[rev-vdW-DF2] reaction 1/2 [NiCl2]2(g) + 5/4 Si2H6(g) → NiSi2(s) + 1/2 SiCl4(g) + 15/4 H2(g) (remark: this method missed its lab check, putting depositions too far uphill): electronic reaction energy = -4.04 eV, reaction free energy with each gas at 1 bar (200 °C) = -5.06 eV, reaction free energy with each gas at 1 bar (300 °C) = -5.25 eV, reaction free energy with each gas at 1 bar (400 °C) = -5.44 eV
[optB88-vdW//rev-vdW-DF2] reaction Mo(N(CH3)2)4(g) + Si2H6(g) → MoSi2(s) + 4 CH3NCH2(g) + 5 H2(g) (remark: this method missed its lab check, putting depositions too far uphill): electronic reaction energy = 1.86 eV, reaction free energy with each gas at 1 bar (200 °C) = -3.27 eV, reaction free energy with each gas at 1 bar (300 °C) = -4.18 eV, reaction free energy with each gas at 1 bar (400 °C) = -5.09 eV
[r²SCAN+rVV10//rev-vdW-DF2] reaction Ir(MeCp)(cod)(g) + 28 H2O(g) → Ir(s) + 14 CO2(g) + 75/2 H2(g), cod: 1,5-cyclooctadiene (remark: this method missed its lab check, putting depositions too far uphill): electronic reaction energy = 15.96 eV, reaction free energy with each gas at 1 bar (200 °C) = -2.39 eV, reaction free energy with each gas at 1 bar (300 °C) = -4.83 eV, reaction free energy with each gas at 1 bar (400 °C) = -7.38 eV
[r²SCAN+rVV10//rev-vdW-DF2] reaction TaBr5(g) + 3/2 Si3H8(g) → TaSi2(s) + 5/2 SiBr2(g) + 6 H2(g) (remark: this method missed its lab check, putting depositions too far uphill): electronic reaction energy = 2.20 eV, reaction free energy with each gas at 1 bar (200 °C) = -1.45 eV, reaction free energy with each gas at 1 bar (300 °C) = -2.13 eV, reaction free energy with each gas at 1 bar (400 °C) = -2.82 eV
[r²SCAN+rVV10//rev-vdW-DF2] reaction Mo(CH2CHCH2)Cp(CO)2(g) + 3/2 (CH3)2NNH2(g) → Mo(s) + 13/6 CH3CHCH2(g) + 3/2 CH3NCH2(g) + 3/2 HCN(g) + 2 CO(g) (remark: this method missed its lab check, putting depositions too far uphill): electronic reaction energy = 3.89 eV, reaction free energy with each gas at 1 bar (200 °C) = -0.35 eV, reaction free energy with each gas at 1 bar (300 °C) = -1.14 eV, reaction free energy with each gas at 1 bar (400 °C) = -1.93 eV
[rev-vdW-DF2] reaction Ti(CH3CH(CH3)O)4(g) + 3 SiH3Cl(g) → TiSi2(s) + SiHCl3(g) + 4 CH3C(CH3)O(g) + 6 H2(g) (remark: this method missed its lab check, putting depositions too far uphill): electronic reaction energy = 5.00 eV, reaction free energy with each gas at 1 bar (200 °C) = -0.38 eV, reaction free energy with each gas at 1 bar (300 °C) = -1.33 eV, reaction free energy with each gas at 1 bar (400 °C) = -2.28 eV
[optB88-vdW//rev-vdW-DF2] reaction Ir(acac)(CO)2(g) → Ir(s) + 13/4 C(s) + 2 CO2(g) + 7/4 CH4(g), acac: acetylacetonate (remark: this method missed its lab check, putting depositions too far uphill): electronic reaction energy = -2.44 eV, reaction free energy with each gas at 1 bar (200 °C) = -4.08 eV, reaction free energy with each gas at 1 bar (300 °C) = -4.39 eV, reaction free energy with each gas at 1 bar (400 °C) = -4.69 eV
[rev-vdW-DF2] reaction Ru(tmm)(CO)3(g) → Ru(s) + 2 C2H2(g) + 3 CO(g) + H2(g), tmm: trimethylenemethane (remark: this method missed its lab check, putting depositions too far uphill): electronic reaction energy = 6.99 eV, reaction free energy with each gas at 1 bar (200 °C) = 2.92 eV, reaction free energy with each gas at 1 bar (300 °C) = 2.18 eV, reaction free energy with each gas at 1 bar (400 °C) = 1.44 eV
[RPBE//rev-vdW-DF2] the reaction 4 PtSi(s) + PtCl2(CO)2(g) → 5/2 Pt2Si(s) + SiO2(s) + 2 C(s) + 1/2 SiCl4(g) (remark: this method missed its lab check, putting depositions too far uphill): electronic reaction energy = -6.26 eV, reaction free energy with each gas at 1 bar (200 °C) = -5.24 eV, reaction free energy with each gas at 1 bar (300 °C) = -5.05 eV, reaction free energy with each gas at 1 bar (400 °C) = -4.85 eV
[optB88-vdW//rev-vdW-DF2] the reaction 3 Mo(CO)6(g) + 1/3 Si3H8(g) → Mo3Si(s) + 18 CO(g) + 4/3 H2(g) (remark: this method missed its lab check, putting depositions too far uphill): electronic reaction energy = 13.93 eV, reaction free energy with each gas at 1 bar (200 °C) = 2.20 eV, reaction free energy with each gas at 1 bar (300 °C) = -0.03 eV, reaction free energy with each gas at 1 bar (400 °C) = -2.23 eV
[r²SCAN+rVV10//rev-vdW-DF2] reaction Rh(hfac)(CO)2(g) + 2 NH3(g) → Rh(s) + CF3CHO(g) + 2 HCN(g) + 3 CO(g) + 1/2 H2(g) + 3 HF(g), hfac: hexafluoroacetylacetonate (remark: this method missed its lab check, putting depositions too far uphill): electronic reaction energy = 6.14 eV, reaction free energy with each gas at 1 bar (200 °C) = 0.67 eV, reaction free energy with each gas at 1 bar (300 °C) = -0.34 eV, reaction free energy with each gas at 1 bar (400 °C) = -1.34 eV
[r²SCAN+rVV10//rev-vdW-DF2] reaction 8 Mo(s) + Zn(C2H5)2(g) → 4 Mo2C(s) + Zn(s) + 5 H2(g) (remark: this method missed its lab check, putting depositions too far uphill): electronic reaction energy = -1.35 eV, reaction free energy with each gas at 1 bar (200 °C) = -4.37 eV, reaction free energy with each gas at 1 bar (300 °C) = -4.78 eV, reaction free energy with each gas at 1 bar (400 °C) = -5.20 eV